Computed values

bare β-Si3N4(0001), reaction ZrCp(NMe2)3 → Zr(C5H5)(NMe2)2* + NMe2* (dissociative adsorption), 1.50 nm² cell by r2SCAN+rVV10 -> saddle-point distance R(Zr···N) of the bond formed in the reaction 2.28 Å, saddle-point distance R(N···Si) of the bond formed in the reaction 1.78 Å, saddle-point distance R(Zr···N) of the bond broken in the reaction 3.34 Å